First-principles data

When tetradymite-type Sb2Te2S is calculated with r2SCAN meta-GGA, the magnetization M is 0.00 μ_B/atom. When rhombohedral holmium oxyfluoride (HoOF) (space group R-3m, rhombohedral) is calculated with r2SCAN meta-GGA (remark: 4f moments left out), the magnetization M is 0.00 μ_B/atom. We ran HSEsol on Al2SbP (space group I-42d) and found that its magnetization M is 0.00 μ_B/atom. When WC-type vanadium nitride (space group P-6m2, hexagonal) is calculated with r2SCAN meta-GGA, the magnetization M is 0.00 μ_B/atom. We ran r²SCAN+rVV10 on orthorhombic Ag2SbTe3 (space group Immm, orthorhombic) and found that its magnetization M is 0.00 μ_B/atom. When CuAu-type PtNi is calculated with OFR2, the magnetization M is 0.53 μ_B/atom. Experimentally, PtNi (disordered, Fm-3m) has a saturation moment per atom of 0.25 μB (disordered, vibrating sample magnetometer). When cubic PtPbTe (space group P2_13, cubic) is calculated with r2SCAN meta-GGA, the magnetization M is 0.00 μ_B/atom. When perovskite barium hafnium sulfide is calculated with r²SCAN+rVV10, the magnetization M is 0.00 μ_B/atom.